According to HISS, the Y_Zr-v_O complex in HfZrO4 (space group Pc, #7) (on the O site with 1 Hf + 2 Zr neighbours at a mean 2.11 Å, net spin 1 μB at charge +2 and 0 μB at charge +1) (remark: such values missed their lab check) has a vertical photoluminescence energy for electron capture at charge +2 of 4.15 eV.
At the HISS level, the Y_Hf-v_O complex in monoclinic HfO2 (space group P21/c, #14) (on the O site with 3 Hf neighbours at a mean 2.08 Å, net spin 0 μB at charge -1 and 1 μB at charge -2) (remark: the pair isn't bound at some charges; the host also self-traps holes; such values missed their lab check) shows a vertical emission energy for radiative hole capture at charge state -2 of 5.46 eV.